| Formula | Space group | Case | Method | Remark | Result |
|---|---|---|---|---|---|
| Cr4Ga | I4/m | - | PBEsol+DMFT | - | highest long-lived on-site d-electron moment in the paramagnetic (PM) phase 0.177 μB; maximum instantaneous local moment of a d shell 1.957 μB; QP mass enhancement 1.293 |
| Sc3RuGaAl2Ge2 | Amm2, no. 38 | - | DFT-PBEsol | doubtful | λe-ph 0.197; electron mean free path at 300 K 8.363 nm |
| GaCl2I | C2/m, no. 12 | pressure: 4.5 GPa | rVV10 | - | lowest zone-centre optic mode frequency (negative when imaginary) -25.05 1/cm |
| MgSnGe2O4 | I4mm, no. 107 | - | DFT-HSE06 | doubtful: it includes the strain energy of another functional's geometry | excess enthalpy over a mechanical mixture of I4mm MgSn3O4 and I4mm MgGe3O4 11.54 meV per atom |
| InBN2 | P-4m2 | +3% uniaxial strain along [001] | SevenNet-l3i5+D3(BJ) (machine-learned potential) | - | volume per atom 10 A^3/atom |
| CsRbK4Te2H2 | I4/mmm | -1.5% uniaxial strain along [110] | DFT-PBEsol | - | volume per atom 32 A^3/atom |
| Y2Ni2Te | P-6m2 | +2% biaxial strain in the (0001) plane, other dimensions held | revTPSS | - | average DOS within approximately ±0.2 eV of the Fermi level 1.177 states/eV per atom |
| Pb3MgS2Se2 | R-3m | - | DFT-HSE06 | - | ΔHf -0.8 eV atom⁻¹ |
| Ge2TeSe4S2 | C2, no. 5 | -3% uniaxial strain parallel to [010] | r2SCAN+rVV10 | - | lowest zone-centre optic mode frequency (negative when imaginary) 63.16 1/cm |
| CdHgZn2S4 | Cm, no. 8 | pressure: 2 GPa | GLLB-SC | - | calculated Eg 2.1 eV |
| Li2ScTlS2Se2 | P1, no. 1 | uniaxial [010] strain of -2.25%, laterally clamped | DFT-HSE06 | - | average nearest-neighbour interatomic distance 2.470 Å; distance from thallium to the closest atom in its first coordination shell 2.545 Å; d_max from Tl to its first coordination shell 2.632 Å |
| beta′-TiNi2Al | - | - | PET-OMat-S (machine-learned potential) | - | volume per atom 13 A^3/atom |
| Al2GeSi | Cm, no. 8 | - | PET-MAD-S 1.6 (machine-learned potential) | - | volume per atom 17 A^3/atom |
| Mn2FeNi | Pmm2, no. 25 | pressure: 2 GPa | DFT-r2SCAN | - | volume per atom 10 A^3/atom |
| CaMg2N2 | P-3m1 | - | CHGNet 0.3.0 (machine-learned potential) | - | volume per atom 13 A^3/atom |
| KMg4As3 | P4/mmm, no. 123 | - | DFT-PBEsol | doubtful | mean electronic dielectric constant ε∞ 8.049; average κL at 300 K 1.675 W/(m·K); basal-plane (⊥ c) lattice thermal conductivity at T = 300 K 2.306 W/(m·K); c-axis phonon thermal conductivity κph at T = 300 K 0.412 W/(m·K); directionally averaged lattice thermal conductivity at 300 K without isotope scattering 1.724 W/(m·K); mean long-wavelength refractive index 2.837 |